- C8H9NOS in P-1: r2SCAN+D3(BJ) (remark: doubtful) hole mass (harmonic mean over directions) 3.191 m_e